Computed values

Formula  Symmetry  Theory  Result
C17H19ClN2O  P-1  r2SCAN+rVV10  N 2p PDOS per atom integrated over occupied states 3.2; mean energy of the filled nitrogen 2p states measured from the valence band edge -4.61 eV; Cl 3p PDOS per atom integrated over occupied states 5.1; mean energy of the filled chlorine 3p states measured from the valence band edge -3.66 eV
Gd1 H2 O4 Y1  Pm  r²SCAN  energy separation to the next valence band of the same spin 0.28 eV